| Compound | Case | Functional | Remark | Result |
|---|---|---|---|---|
| adsorbate-free buckled-dimer Si(100)-p(2×2) surface | one impact of a neutral 5 eV F atom, normal incidence, impact parameter 1.79 Å to a topmost Si and 0.84 Å to a second Si 1.4 Å below the top, T = 0 K | RPBE on r²SCAN geometries | not checked against measurements; one trajectory, not a mean; too near zero to tell its sign | net energy change after the F impact: relaxed slab with the F plus whatever left it at rest, minus pristine slab plus free F -0.20 eV |
| fluorinated m-HfO2(-111) (18.3 F/nm²) | one impact of a neutral 25 eV Ar atom, incident at 55° from the normal, on a line that passes 1.85 Å from F 1.2 Å above the top and 0.91 Å from F 0.9 Å above the top, slab at 0 K | PBEsol on r²SCAN geometries | not checked against measurements; one trajectory, not a mean | net energy change of the relaxed slab plus any departed species at rest, relative to the pristine slab and the free projectile 0.57 eV |